Calculated properties

| crystal | symmetry | system | theory | result |
|---|---|---|---|---|
| MgCdBeSnS₄ | No. 82 | - | HSE06 hybrid DFT | density 3.582 g/cm³; mean distance to the nearest neighbour 2.303 Å; lattice constant a 5.942 Å; lattice constant c 10.31 Å; mean distance from the Be site to its 4 nearest neighbours 2.121 Å |
| Pt₃Rh₂Al | No. 65 | with the lattice vectors of Pt₃Cu₂Al | DFT (PBEsol) | mean distance to the nearest neighbour 2.571 Å; mean distance from the Rh site to its 12 nearest neighbours 2.694 Å |